Calculated properties

Q: What does r²SCANh give for triclinic C14H14Cl2N2OZn [P-1] (at 2 GPa)?
A: The calculated smallest direct gap is 2.462 eV.

Task: estimate the HSE06 result for Ti3SnO8 [P2] (+1.5% uniaxial strain along [100], other dimensions held).
Answer: calculated smallest direct gap 4.083 eV

In experiments on Xe (solid, Fm-3m) at ambient pressure, the band gap is 9.3 eV (55 K).
Task: estimate the HSE06+D3 result for Xe [Fm-3m] (at 4 GPa).
Answer: calculated smallest direct gap 7.694 eV and hole mass (harmonic mean over directions) 0.807 m_e

Task: estimate the r²SCAN+rVV10 result for C10H8Br2Fe [P21] (at 2 GPa).
Answer: calculated smallest direct gap 3.151 eV

Task: estimate the HSEsol result for monoclinic Pb6CdSnTe8 [P2/m].
Answer: calculated smallest direct gap 0.875 eV

Task: estimate the r²SCAN+D3(BJ) result for monoclinic C20H12F2N4O4 [C2/c].
Answer: calculated smallest direct gap 1.646 eV

Q: What does BLYP give for tetragonal Pb2Hg2ZnTe5 [I-4m2]?
A: The calculated smallest direct gap is 0.734 eV.

Q: What does HSE06 give for tetragonal LiAgAl2Se4 [I-42m]?
A: The calculated smallest direct gap is 2.609 eV.

Task: estimate the optB88-vdW result for orthorhombic Al2PoTe2 [Imm2].
Answer: calculated smallest direct gap 0.472 eV

Task: estimate the B3LYP result for monoclinic Sr2Ge3O8 [C2/m].
Answer: calculated smallest direct gap 5.280 eV

Q: What does PBE0 give for rhombohedral Sn5GeN8 [R-3m]?
A: The calculated smallest direct gap is 2.151 eV.

Task: estimate the PBEsol result for cubic SrPtF6 [Fm-3m] (+3% biaxial strain in the (001) plane).
Answer: calculated smallest direct gap 2.454 eV

Task: estimate the HSE06 result for cubic Tl2CdZnF6 [Fm-3m].
Answer: calculated smallest direct gap 5.254 eV and hole mass (harmonic mean over directions) 1.957 m_e

Task: estimate the RS-DDH result for monoclinic Mg2SnO4 [C2/m].
Answer: calculated smallest direct gap 5.477 eV

Task: estimate the HSE06+D3(BJ) result for cyclododecasulfur (S).
Answer: calculated smallest direct gap 3.365 eV

Task: estimate the GW (G0W0 from PBE) result for tetragonal CaWO4 (-3% uniaxial strain along [001]).
Answer: calculated smallest direct gap 6.011 eV

Task: estimate the HSE06 result for tetragonal Ti3Pt4Bi4 [I-42m] (+1% biaxial strain in the (100) plane).
Answer: calculated smallest direct gap 1.499 eV, energy relative to the unstrained cell 1.806 meV/atom and mean in-plane stress, positive in tension 1.369 GPa

Q: What does M06-SX give for Pd2SeS3 [P21] (-1.6% biaxial strain in the (001) plane)?
A: The calculated smallest direct gap is 2.167 eV.

Task: estimate the HSE06 result for monoclinic Cs2Al2Se3S [Pm].
Answer: calculated smallest direct gap 4.014 eV and median energy of the optical transitions 7.469 eV

Q: What does DD-PBE0 give for trigonal Sr2MgH6 [P-3m1] (+2% uniaxial strain along [11-20], other dimensions held)?
A: The calculated smallest direct gap is 4.427 eV.

Q: What does GW (G0W0 from r²SCAN) give for Li2GeF6 [P321]?
A: The calculated smallest direct gap is 11.68 eV.

Task: estimate the HSE12s+SOC result for rhombohedral Ga2Al5As4Bi3 [R3m].
Answer: calculated smallest direct gap 0.228 eV

Q: What does DD-r²SCANH give for anti-Ruddlesden–Popper Ca4As2O [I4/mmm] (+0.75% biaxial strain in the (100) plane)?
A: The calculated smallest direct gap is 2.449 eV.

Task: estimate the HSE06 result for triclinic Al3GaP4S12Se4 [P1] (+1% biaxial strain in the (001) plane, other dimensions held).
Answer: calculated smallest direct gap 3.321 eV